compound & space group & system & theory & remark & net magnetic moment [μB/atom] & measured \\
\hline
monoclinic O4Rb4Ru & No. 12 & shear strain of +2.25% between the [100] and [010] directions & vdW-DF-cx & - & 0.22 & - \\
tetragonal Au8MnNiSc2 & No. 139 & - & PBEsol & - & 0.30 & - \\
hexagonal CaGeRu3Sn & No. 187 & - & r²SCAN & - & 0.42 & - \\
orthorhombic FeSn3Ti2 & No. 65 & - & PBEsol & not the ground state & 0.17 & - \\
orthorhombic AlCo4GeIn2 & No. 47 & +3% equibiaxial strain in (001) & PBEsol & - & 0.24 & - \\
tetragonal AgInMnZn & No. 99 & - & AM05 & - & 0.75 & - \\
orthorhombic HfIrNiPt & No. 47 & - & PBEsol & - & 0.03 & - \\
cubic InIrMn2 & No. 216 & - & AM05 & not the ground state & 1.82 & - \\
RuRh2In & Fm-3m & - & MS-PBEl & - & 0.98 & - \\
L12 Ni3Pt & - & - & PBEsol & - & 0.60 & saturation moment per atom = 0.38 μB (Cu3Au type (L1_2), ordered, annealed, ordered; extrapolated to 0 K) \\
tetragonal CoNiPt2 & No. 123 & - & r²SCAN & - & 0.96 & - \\
orthorhombic Fe3Ni2Ta & No. 42 & - & r²SCAN & - & 1.40 & - \\